Simulation summary

Within r²SCAN, V<sub>N</sub>–O<sub>N</sub> in wurtzite AlN (P6<sub>3</sub>mc) (remark: O_N–v_N(+4) may not be converged) is found to have a metastable (4+/3+) thermodynamic transition level above the valence band edge of -0.14 eV.

N<sub>O</sub>–F<sub>O</sub> in anatase TiO<sub>2</sub> (I4<sub>1</sub>/amd) was studied in HSE, where its metastable (5+/4+) thermodynamic transition level above the valence band edge equals 2.48 eV, its metastable (5+/4+) thermodynamic transition level below the conduction band edge equals 1.17 eV, its metastable (4+/3+) thermodynamic transition level above the valence band edge equals 1.77 eV, its metastable (4+/3+) thermodynamic transition level below the conduction band edge equals 1.87 eV, its metastable (3+/2+) thermodynamic transition level above the valence band edge equals 2.53 eV and its metastable (3+/2+) thermodynamic transition level below the conduction band edge equals 1.12 eV.